| Compound | Space group | System | Theory | Result |
|---|---|---|---|---|
| cubic BaFeO3 | #221 | - | PBEsol+SOC | near-Fermi-level density of states (DOS, window half-width ≈ 0.4 eV) 0.275 states/eV per atom; highest spin moment of any atom 2.849 μ_B; maximum absolute local orbital moment 0.030 μ_B |
| MgLaY | #107 | Cd on the Mg site, substitution level 1/9 | r2SCAN | near-Fermi-level density of states (DOS, window half-width ≈ 0.4 eV) 1.167 states/eV per atom |